At the r2SCAN level, Sr2CuAgN in P4/mmm, No. 123 shows an optical absorption per unit volume of a small spherical particle in water between 400 and 700 nm of 21 μm²/μm³ and an optical absorption per unit volume of a small spherical particle in water between 700 and 1350 nm of 12 μm²/μm³. At the r2SCAN level, TiRuPt in Amm2, No. 38 shows an optical absorption per unit volume of a small spherical particle in water between 400 and 700 nm of 7.5 μm²/μm³ and an optical absorption per unit volume of a small spherical particle in water between 700 and 1350 nm of 3.4 μm²/μm³. According to r2SCAN, WMo2Cr in P4/mmm, No. 123 has an optical absorption per unit volume of a small spherical particle in water between 400 and 700 nm of 9.1 μm²/μm³ and an optical absorption per unit volume of a small spherical particle in water between 700 and 1350 nm of 3.9 μm²/μm³. According to r2SCAN, La2Rh2In in Immm, No. 71 has an optical absorption per unit volume of a small spherical particle in water between 400 and 700 nm of 14 μm²/μm³ and an optical absorption per unit volume of a small spherical particle in water between 700 and 1350 nm of 6.4 μm²/μm³.